Q: What does DFT (PBEsol) give for neutral v_Al (next to 6 Al, 6 Ni and 2 Pt) in Al4 Ni3 Pt1 (I4/mmm) (supercell size: 32 atoms, reference: pure elements)?
A: The formation energy is 2.41 eV.

Q: What does HSE06 hybrid DFT give for a film, in (110) orientation, of Ag1 Au1 Ga1 Sc1 (about 9 Å thick, with zinc in place of the outermost silver)?
A: The WF is 3.98 eV.

Task: estimate the r2SCAN meta-GGA result for Ag6 As1 Bi1 O8 (R3).
Answer: bulk modulus K 74 GPa

Q: What does r2SCAN meta-GGA give for Co1 La2 Mg1 O6 (R-3)?
A: The maximum site-projected spin moment is 0.855 μ_B.

Task: estimate the r2SCAN meta-GGA result for a (110)-oriented Ru1 Ta2 surface (P4/mmm) (t_film = 4.5 Å).
Answer: surface energy γ 2.58 J/m^2

Task: estimate the HSE06 hybrid DFT result for a (110)-oriented Ag2 F6 Ga1 Pd1 surface (P-1) (t_film = 9.7 Å) (remark: doubtful: the cells may differ in a second way, such as a distortion that only some of them made, so their differences needn't come from the stated change).
Answer: N(E) within ~0.2 eV of EF 0.182 states/eV per atom

Task: estimate the r2SCAN meta-GGA result for a (001)-oriented Cr1 Ga5 Ti6 surface (Immm) (t_film = 12.0 Å).
Answer: WF 4.34 eV

Q: What does r2SCAN+rVV10 give for La2 Mg1 Mn1 O6 (R-3)?
A: The calculated largest gap near EF is 2.917 eV and the calculated gap between the highest occupied and lowest unoccupied levels is 2.917 eV.

Q: What does PET-OMAD-S (machine-learned potential) give for Mo_V in Co9 Ti1 V2 (P4/mmm) (substituted fraction x = 1/8)?
A: The substitutional energy is 0.57 eV.

Q: What does r2SCAN meta-GGA give for As_N (next to 2 Ga and 2 In) in Ga4 In1 N5 (Imm2) (substituted fraction x = 1/15)?
A: The unit-cell parameter a is 3.280 Å, the length of lattice vector b is 16.72 Å, the unit-cell edge length c is 4.628 Å, the ⟨d⟩ from the doped site to its 4 NNs is 2.367 Å and the change in cell volume per atom is 4.680 %.

Q: What does DFT-LDA give for a neutral Na vacancy (9-fold site) in Na4CdAs2 (R-3m) (28-atom cell, from the pure elements) (remark: doubtful: it includes the strain energy of another functional's geometry)?
A: The formation energy is 1.78 eV.

Q: What does DFT (PBEsol) give for a (010)-oriented Hf2 N6 Sc1 Zr3 surface (C2/m) (t_film = 14.4 Å)?
A: The WF is 2.98 eV.